TiNi₃Ga₂ in #164 by r²SCAN => Ti 3d contribution to N(E_F) in states per eV per Ti atom 1.05, Ni 3d contribution to N(E_F) in states per eV per Ni atom 0.57, Ga 4s contribution to N(E_F) in states per eV per Ga atom 0.034, Ga 4p contribution to N(E_F) in states per eV per Ga atom 0.27
Y₃Cu₂ in #65 by r²SCAN => Y 4d contribution to N(E_F) in states per eV per Y atom 0.99, Cu 3d contribution to N(E_F) in states per eV per Cu atom 0.061
Ce₆Os₂Pb in #12 by r²SCAN => Ce 5d contribution to N(E_F) in states per eV per Ce atom 0.55, Ce 4f contribution to N(E_F) in states per eV per Ce atom 1.79, Os 5d contribution to N(E_F) in states per eV per Os atom 0.20, Pb 6s contribution to N(E_F) in states per eV per Pb atom 0.022, Pb 6p contribution to N(E_F) in states per eV per Pb atom 0.20
BaCu2Ga3 in Cmcm by r²SCAN => Ba 5d contribution to N(E_F) in states per eV per Ba atom 0.32, Cu 3d contribution to N(E_F) in states per eV per Cu atom 0.076, Ga 4s contribution to N(E_F) in states per eV per Ga atom 0.018, Ga 4p contribution to N(E_F) in states per eV per Ga atom 0.23
Heusler LuCu₂In in #225 by r²SCAN => Lu 5d contribution to N(E_F) in states per eV per Lu atom 0.67, Lu 4f contribution to N(E_F) in states per eV per Lu atom 0.002, Cu 3d contribution to N(E_F) in states per eV per Cu atom 0.082, In 5s contribution to N(E_F) in states per eV per In atom 0.017, In 5p contribution to N(E_F) in states per eV per In atom 0.28
Y₄FeSb in #15 by r²SCAN => Y 4d contribution to N(E_F) in states per eV per Y atom 0.52, Fe 3d contribution to N(E_F) in states per eV per Fe atom 0.42, Sb 5s contribution to N(E_F) in states per eV per Sb atom 0.012, Sb 5p contribution to N(E_F) in states per eV per Sb atom 0.080
Ca2NiSn6 in Amm2 by r²SCAN => Ca 3d contribution to N(E_F) in states per eV per Ca atom 0.34, Ni 3d contribution to N(E_F) in states per eV per Ni atom 0.44, Sn 5s contribution to N(E_F) in states per eV per Sn atom 0.037, Sn 5p contribution to N(E_F) in states per eV per Sn atom 0.37
Cr₂Al in #164 by r²SCAN => Cr 3d contribution to N(E_F) in states per eV per Cr atom 0.051, Al 3p contribution to N(E_F) in states per eV per Al atom 0.017
YTaFe₂ in #123 by r²SCAN => Y 4d contribution to N(E_F) in states per eV per Y atom 0.64, Ta 5d contribution to N(E_F) in states per eV per Ta atom 0.45, Fe 3d contribution to N(E_F) in states per eV per Fe atom 0.93
Pr₂Cu₂Cd in #12 by r²SCAN => Pr 5d contribution to N(E_F) in states per eV per Pr atom 1.37, Cu 3d contribution to N(E_F) in states per eV per Cu atom 0.067, Cd 4d contribution to N(E_F) in states per eV per Cd atom 0.014
NpPu₂F₁₁ in #72 by r2SCAN+U => Np 6d contribution to N(E_F) in states per eV per Np atom 0.004, Np 5f contribution to N(E_F) in states per eV per Np atom 0.061, Pu 6d contribution to N(E_F) in states per eV per Pu atom 0.004, Pu 5f contribution to N(E_F) in states per eV per Pu atom 2.84, F 2p contribution to N(E_F) in states per eV per F atom 0.018
TaVCo in #38 by r²SCAN => Ta 5d contribution to N(E_F) in states per eV per Ta atom 0.72, V 3d contribution to N(E_F) in states per eV per V atom 0.89, Co 3d contribution to N(E_F) in states per eV per Co atom 0.80
Tl₃BiSe₄ in #166 by r2SCAN+rVV10 => Tl 6s contribution to N(E_F) in states per eV per Tl atom 0.020, Tl 6p contribution to N(E_F) in states per eV per Tl atom 0.014, Bi 6s contribution to N(E_F) in states per eV per Bi atom 0.001, Bi 6p contribution to N(E_F) in states per eV per Bi atom 0.008, Se 4p contribution to N(E_F) in states per eV per Se atom 0.021
SrMgGa2Al2 in P-3m1 by r²SCAN => Sr 4d contribution to N(E_F) in states per eV per Sr atom 0.57, Ga 4s contribution to N(E_F) in states per eV per Ga atom 0.067, Ga 4p contribution to N(E_F) in states per eV per Ga atom 0.50, Al 3p contribution to N(E_F) in states per eV per Al atom 0.27
Cu5NiS4 in Pmmn by r²SCAN => Cu 3d contribution to N(E_F) in states per eV per Cu atom 0.28, Ni 3d contribution to N(E_F) in states per eV per Ni atom 0.73, S 3p contribution to N(E_F) in states per eV per S atom 0.42
Y₂Cu₁₆Zn in #160 by r²SCAN => Y 4d contribution to N(E_F) in states per eV per Y atom 1.01, Cu 3d contribution to N(E_F) in states per eV per Cu atom 0.12, Zn 3d contribution to N(E_F) in states per eV per Zn atom 0.009
Ca₂RhIrGe₄ in #38 by r²SCAN => Ca 3d contribution to N(E_F) in states per eV per Ca atom 0.26, Rh 4d contribution to N(E_F) in states per eV per Rh atom 0.45, Ir 5d contribution to N(E_F) in states per eV per Ir atom 0.47, Ge 4s contribution to N(E_F) in states per eV per Ge atom 0.065, Ge 4p contribution to N(E_F) in states per eV per Ge atom 0.32
Ti4NiSi in P4/mcc by r²SCAN => Ti 3d contribution to N(E_F) in states per eV per Ti atom 0.96, Ni 3d contribution to N(E_F) in states per eV per Ni atom 0.30, Si 3p contribution to N(E_F) in states per eV per Si atom 0.11
Co₄Al₁₃ in #12 by r²SCAN => Co 3d contribution to N(E_F) in states per eV per Co atom 0.36, Al 3p contribution to N(E_F) in states per eV per Al atom 0.13
rutile NbO2 in P42/mnm by r²SCAN => Nb 4d contribution to N(E_F) in states per eV per Nb atom 1.24, O 2p contribution to N(E_F) in states per eV per O atom 0.087
IrZn₄ in #15 by r²SCAN => Ir 5d contribution to N(E_F) in states per eV per Ir atom 0.62, Zn 3d contribution to N(E_F) in states per eV per Zn atom 0.009
MnNi9Sb2 in P4/mmm by r²SCAN => Mn 3d contribution to N(E_F) in states per eV per Mn atom 0.10, Ni 3d contribution to N(E_F) in states per eV per Ni atom 0.54, Sb 5s contribution to N(E_F) in states per eV per Sb atom 0.015, Sb 5p contribution to N(E_F) in states per eV per Sb atom 0.25
ScNb₂Pd₉ in #139 by r²SCAN => Sc 3d contribution to N(E_F) in states per eV per Sc atom 0.30, Nb 4d contribution to N(E_F) in states per eV per Nb atom 0.75, Pd 4d contribution to N(E_F) in states per eV per Pd atom 0.13
LaPdAgAu in #160 by r²SCAN => La 5d contribution to N(E_F) in states per eV per La atom 0.67, La 4f contribution to N(E_F) in states per eV per La atom 0.056, Pd 4d contribution to N(E_F) in states per eV per Pd atom 0.13, Ag 4d contribution to N(E_F) in states per eV per Ag atom 0.045, Au 5d contribution to N(E_F) in states per eV per Au atom 0.053